Computed values

Y3Lu3WO12 in R3 by WC (remark: doubtful: it includes the strain energy of another functional's geometry) → ΔHf -3.51 eV per atom
NaTlS in P3m1 by DD-r2SCANH → calculated bandgap 2.70 eV